First-principles data

[DFT-HSE06] KZnAs [P-6m2, #187]: computed widest gap near the Fermi level = 1.066 eV, computed gap between filled and empty levels = 1.066 eV
[GW (G₀W₀@HSE06)] Na2AgCl3 [C2/m], Zn substituting for Ag, 1 in 5: computed widest gap near the Fermi level = 2.185 eV, computed gap between filled and empty levels = 2.165 eV
[DFT-r2SCAN] MgCd2Zn4S7 [Cm, #8], neutral missing S atom (site 1 of 7), 28-atom host supercell: computed widest gap near the Fermi level = 2.084 eV, computed gap between filled and empty levels = 2.084 eV
[DFT-HSE06] Cd4Zn2Se3Te3 [P3m1], Cu substituting for Cd (site 3 of 4), 1 in 12: computed widest gap near the Fermi level = 1.001 eV, computed gap between filled and empty levels = 0.000 eV
[DFT-HSE06] LiNbWO6 [P-421m, #113], neutral Nb on the W site, 36-atom host supercell: computed widest gap near the Fermi level = 3.660 eV, computed gap between filled and empty levels = 0.000 eV
[DFT-HSE06] NaLi2AsO4 [Pmn21]: computed widest gap near the Fermi level = 6.163 eV, computed gap between filled and empty levels = 6.163 eV
[DFT-HSE06] monoclinic In2Ge2O7, Co on the In site, site fraction 1/6 (remark: doubtful: the run may have ended in a false, metastable or unconverged electronic or spin state): computed widest gap near the Fermi level = 3.232 eV, computed gap between filled and empty levels = 3.232 eV, net spin moment of the cell = 4 μB, largest spin moment on one atom = 3.219 μB [experiment: undoped In2Ge2O7 (C2/m): band gap = 4.43 eV]
[DD-PBE0] LiFeW2O8 [C2/c], Sn substituting for Fe, 1 in 4 (remark: not the ground state): computed widest gap near the Fermi level = 2.218 eV, computed gap between filled and empty levels = 0.000 eV, net spin moment of the cell = 14 μB, largest spin moment on one atom = 3.988 μB